Computed values

| Compound | Symmetry | System | Method | Remark | Result |
|---|---|---|---|---|---|
| bare Si(100), with buckled dimers (p(2×2)) | - | surface Si atom (bonded to 3 Si, and to Ta of the adsorbate; 0.2 Å below the adsorbate-free surface's top heavy atom) beside reacted Ta(NtBu)(NEt2)3 (split into C12H29N3Ta (on Si) and C4H10N (on Si)), coverage 0.42 per nm² | r²SCAN ΔSCF on r²SCAN+rVV10 geometries | its lab check passed, but had no case like this; other products may be lower | Si 2p3/2 BE (vs. E_vac of the adsorbate-free surface, one-point calibration to experiment) 104.40 eV; silicon 2p3/2 core-electron binding energy shift (ΔCEBE) from the same level in the substrate 0.16 eV; initial-state component of the Si 2p3/2 binding energy shift with respect to the substrate line 0.14 eV; final-state contribution to the Si 2p3/2 core-level shift relative to the substrate peak 0.02 eV |
| alpha-Ge | - | defect pair of substitutional antimony and substitutional nitrogen (SbGe–NGe), in its lowest form at each charge | DD-r²SCAN | - | relaxation volume ΔV_rel of the 0 charge state -10.3 Å³; formation energy sensitivity to equibiaxial tensile strain in the (001) plane for the defect with charge 0, ∂E_form/∂ε 62 meV/%; rate of change of the formation energy with uniaxial-stress tensile strain along [110], q = 0, lowest value over orientations -35 meV/%; highest slope of formation energy vs. tensile strain among defect orientations, uniaxial stress along [110], charge 0 96 meV/% |
| IrO₂ | P4₂/mnm, tetragonal | silver diffusion by exchange with a vacancy, on Ir's site, paired with a vacancy of Ir | optB86b-vdW on r²SCAN geometries | not checked against measurements; a structure wasn't relaxed in its final electronic state | E_b(solute–vacancy), with E_b > 0 for attraction 0.08 eV |
| wurtzite AlN | - | defect pair of a silicon-on-aluminum substitution and a germanium-on-aluminum substitution (SiAl–GeAl), charge -1, spin 1/2, about Cs symmetry, nucleus: Al with 4 N at 1.87 to 1.90 Å, 5.12 Å from the atom with the most spin, mean of 2 alike | HSE06 | this charge is never the stable one; the isotropic part lacks core polarization | smallest-magnitude principal value of the ²⁷Al hyperfine tensor 16.5 MHz; ²⁷Al principal hyperfine constant A_ii (middle in magnitude) 16.6 MHz; largest-magnitude principal component of A(²⁷Al) 19.8 MHz |